Calculated properties

isolated system of one neutral silicon atom and one neutral mercury atom, lowest state identified, negative values mean the mercury end is negative
functional: scalar-relativistic r²SCAN
permanent dipole moment (PDM) at R = 2 Å: 1.70 D
permanent dipole moment (PDM) at R = 2.2 Å: 1.86 D
permanent dipole moment (PDM) at R = 2.4 Å: 1.92 D

beta-Ga2O3 (space group C2/m), Hg on Ga's site, in its lowest form at each charge
functional: r2SCAN
remark: the supercell may bias an open shell's anisotropy; not checked against measurements
rate of change of formation energy with (001) in-plane biaxial tensile strain at charge 0: -195 meV/%
dE_f/dε (uniaxial stress ∥ [100], tensile ε > 0, q = 0): -13 meV/%

substitutional Ti at the Co site 4.1 Å below the Al/Co-terminated CoAl(110) surface
functional: r²SCAN+rVV10 on rescaled rev-vdW-DF2 geometries
remark: the same calculation in rev-vdW-DF2 missed its lab check on pure metals; the slab may have a lower magnetic state
E_f(Ti_Co) vs. solid Ti and FM bulk Co: 1.81 eV

Re(0001) with a terrace Cl coverage of 3.8 nm⁻², etch step *ReO3 + *Cl → ReO3Cl(g) (the Re is an adatom, and takes Cl from the terrace), 1.05 nm² surface cell
functional: RPBE//r²SCAN+rVV10
remark: not checked against measurements; a higher saddle may lie on the way; other bonds change too
Ea: 1.79 eV
barrier for the reverse step, starting from the adsorbed products: 1.50 eV
largest cumulative energy rise from any state to a later one on the reaction and desorption pathway: 2.17 eV

zinc blende Ga0.75Sc0.25N with Al on 50% of the cation sites, stress-free, one quasi-random Al24Sc12Ga12N48 cell
functional: r2SCAN
remark: the same calculation in HSE06 missed its lab check
calculated energy band gap (counting any defect levels): 3.40 eV

dissociative (e,2e) reaction of gas-phase LiCl leading to Cl⁺ and atomic Li
functional: r²SCAN-D4//ωB97X-D3(BJ)
remark: not checked against measurements
thermochemical onset at 0 K: 17.75 eV

(101) surface of α-cristobalite SiO2 with 4.9 Q³ silanols/nm², band of the O-H stretch of OH bonded to Hf (the higher in wavenumber of 2 such; one mode per cell) at the reacting site after the step Hf-O-H* + SiCl4 → Hf-O-SiCl3* + HCl (earlier: HfCl4 binds at O-H and loses Cl as HCl, then H2O replaces the grafted group's Cl with OH, releasing HCl (three times)), cell area 1.6 nm²
functional: rev-vdW-DF2
remark: not checked against measurements; the product may have lower forms
IR intensity per cell with the field normal to the surface: 7.3 km/mol

transition state for the gas-phase silylation reaction Nb(CH3O)5 + Si2H6 → Nb(CH3O)4(SiH3) + SiH3OCH3, singlet reaction channel
functional: ωB97X-D3(BJ)
Si···O separation in the nascent bond: 1.81 Å
BO_Mayer(Si–O) of the forming bond: 0.61

monoclinic (P21/c) Hf0.5Zr0.5O2 with Al on 6.25% of the cation sites and W on 3.12% of the cation sites, stress-free, one quasi-random Zr15Hf14Al2WO64 cell
functional: LDA
remark: not checked against measurements
average high-frequency dielectric constant ε∞: 5.16

gas-phase dissociative electron attachment e⁻ + Zr(NEt2)2 → Zr(NEt2) + NEt2⁻
functional: B2GP-PLYP-D3(BJ)//ωB97X-D3(BJ)
remark: not checked against measurements; a ground state's spin is unsure
thermochemical onset at 0 K: 3.24 eV

HF-induced splitting of the Si–N bond in a water-solvated silicon nitride cluster (Si(NHSiH3)F2-NHSiH3), 3 extra explicit H2O, [etchant] = 1 M, associative pathway
functional: PBE0-D3(BJ)/SMD//B3LYP-D4
remark: this method missed its lab check; ωB97M-V's Si-N barriers are far below those from measured etch rates
Δ‡G at 25 °C (greatest increase from the reactants or any preceding local minimum): 42.9 kJ/mol
lg(k/s⁻¹) per bond from Eyring theory at 25 °C and c(etchant) = 1 mol/L: 5.3

Al(N(CH3)2)3(ads) on NiAl(110) terminated by a mixed Al/Ni layer
functional: RPBE//rev-vdW-DF2
remark: the same calculation in rev-vdW-DF2 missed its lab check
E_ads (negative if bound): -0.75 eV
formation energy w.r.t. Al(s) + CH4(g) + NH3(g) + H2(g): 5.71 eV

the reaction AlCl2I* → AlCl2* + I* on Al-terminated θ-CuAl2(001)
functional: r²SCAN+rVV10//rev-vdW-DF2
remark: this method puts whole depositions too far uphill
ΔE_rxn (species adsorbed separately): -0.12 eV

5-layer WSe2 with AbA CaC AcA CbC BcB stacking, atomic planes listed from the bottom, A/B/C for anions and a/b/c for cations
functional: LDA
remark: not checked against measurements; the LDA lacks long-range dispersion
interlayer binding energy per van der Waals gap: 12.93 meV/Å²

intermetallic Al3Nb (space group #139), randomly distributed Al_Nb substitutional defects, 12.0 point defects per 100 sites of the D0₂₂ lattice, corresponding to 48% of the niobium sites, atomic motion neglected, mean over crystal directions
functional: PBEsol + Kubo-Greenwood
remark: not checked against measurements; unreliable and perhaps mostly an artifact, as the method gives even the perfect crystal a sizable resistivity; the host has few or slow carriers, so it may be off severalfold; a cell changed shape, which a film might not allow
residual resistivity ρ0: 116 μΩ·cm
specific residual resistivity of the defects ρ0/c: 9.7 μΩ cm per % of sites

a-HfO2 (6.7 OH/nm²), reaction O-H* + Ru(EtCp)2 → O-Ru(EtCp)* + EtCpH (Ru(EtCp)2 = bis(ethylcyclopentadienyl)ruthenium) at a full inhibitor layer of ethanol (bound by EtOH + OH* → C2H5O* + H2O; 5.9 per nm²), less one molecule per cell,, in-plane cell area 1.19 nm², pressure of the gas 10 Pa
functional: transition-state theory on HSE06-D3(BJ)//r²SCAN+rVV10
remark: not checked against measurements; an unconfirmed saddle; one patch of a glass that a learned potential made; with estimated vibrations
Ea(from adsorbed state, 250 °C) in the Arrhenius rate law: 2.90 eV
log10(k/s⁻¹) from the adsorbed state at 250 °C: -15.5
log10 of the fraction of impinging molecules that react at 250 °C: -26.1

bare Pnma-NiSi(010) (shortest cell edge along b), Si atom (bonded to 3 C and N) of intact adsorbed SiMe3(NMe2), surface coverage 0.89 nm⁻²
functional: r²SCAN on r²SCAN+rVV10 geometries
remark: the thin slab distorts; the surface is metastable, as it has a lower form
ground-state QTAIM charge of Si: 2.83 e

gaseous SiMe3(OtBu)
functional: PBE0-D3(BJ)
total dipole moment: 0.93 D
HOMO eigenvalue: -7.50 eV
calculated frontier orbital energy gap: 7.25 eV
zero point energy: 623.0 kJ/mol
S° at T = 298 K: 473 J/(mol K)
harmonic ν̃ of the most intense IR band: 1079 cm^-1

the gas-phase dissociative ionization e⁻ + AuCl → Au + Cl⁺ + 2 e⁻
functional: ωB97M-V//ωB97X-D3(BJ)
remark: not checked against measurements
thermochemical onset at 0 K: 15.95 eV

gallium nitride GaN, V_{N}–Sc_{Ga} pair, total magnetic moment 0 μB for q = +3 and 1 μB for q = +2, metastable configuration at q = +3
functional: HSE06
remark: the pair isn't bound at some charges; such barriers missed their lab check, and real ones can be far lower
classical barrier to electron trapping by the defect in charge state +3, from configuration-coordinate curves: 2.08 eV
electron capture barrier from Marcus theory (initial charge state +3): 1.88 eV
classical barrier for hole capture at charge state +2 (configuration-coordinate diagram): 0.11 eV
activation barrier for capture of a hole at charge +2, Marcus model: 0.11 eV

distorted cubic TaN(100) without adsorbates, surface Ta atom (bonded to 4 N, and to N of the adsorbate; 0.6 Å below the adsorbate-free surface's top heavy atom) beside reacted trisilylamine (split into SiH2 (on N and Ta), 3 × H (on Ta) and H4NSi2 (on N and Ta)), surface coverage 0.65 nm⁻²
functional: r²SCAN ΔSCF on r²SCAN+rVV10 geometries
remark: its lab check passed, but had no case like this; the thin slab distorts; the surface is metastable, as it has a lower form; the slab is probably too thin, so it may be 0.4 eV off; other products may be lower
ΔBE(Ta 4f7/2) vs. the substrate peak: -0.40 eV
Ta 4f7/2 CLS in the initial-state approximation, relative to the substrate peak: -0.52 eV
final-state contribution to the Ta 4f7/2 core-level shift relative to the substrate peak: 0.12 eV

clean Mo(110) surface, reaction Ru(tmm)(CO)3 → C7H5O3Ru* + H* (by C-H scission; Ru(tmm)(CO)3 = tricarbonyl(trimethylenemethane)ruthenium) at a full inhibitor layer of butanal (bound by butanal → C4H7O* + ½ H2; 5.9 per nm²), less one molecule per cell,, 1.54 nm² supercell
functional: r²SCAN+rVV10
remark: not checked against measurements; the inhibitors move aside, over an unknown barrier
reaction energy with the products still adsorbed, referenced to the separated reactants: -0.25 eV

clean Co(0001) surface, reaction [C2H5O]* + HfCl4 → Cl* + [C2H5O]HfCl3 at a full inhibitor layer of ethanol (bound by EtOH → C2H5O* + ½ H2; 5.4 per nm²), in-plane cell area 1.47 nm², pressure of the gas 10 Pa
functional: transition-state theory on rev-vdW-DF2//r²SCAN+rVV10
remark: not checked against measurements; a lower path may exist; from a constrained structure, not a true saddle; the top may be a constrained point on the way into the layer; with estimated vibrations
Ea(from adsorbed state, 250 °C) in the Arrhenius rate law: 0.97 eV
log10(k/s⁻¹) from the adsorbed state at 250 °C: 3.9
lg(k_rev/s⁻¹), T = 250 °C: -1.8
log10 of the fraction of impinging molecules that react at 250 °C: -10.6

H interstitial defect near the Al2O3–GaN(0001) interface, depth 3.5 Å in GaN from interface 2 (N-polar (000-1) GaN/Al2O3), q = +1: bonded to 1 N, q = -1: bonded to 3 Ga
functional: r2SCAN
remark: one site in one model; one charge is only metastable; the H stays a proton, with its electrons on the stack's own atoms; its depth differs with its charge; the same calculation in HSE06 missed its lab check
(+1/0) charge transition level above the VBM of GaN: 3.47 eV